With DFT (PBEsol), we obtain for a single Rh adatom on Rh(111) at +3% biaxial strain (remark: functionals disagree on its spin) a shortest interatomic distance to Rh at the equilibrium adsorption site (lowest in energy) of 2.39 Å, a height above the topmost atom of the clean surface at the most stable adsorption site of 1.55 Å, a net atomic charge from Bader analysis at the most stable site of 0.00 e, a magnitude of the adatom's Hirshfeld magnetic moment (spin only) at the lowest-energy site of 0.00 Bohr magnetons and a ΔE(hcp − fcc) of -0.262 eV.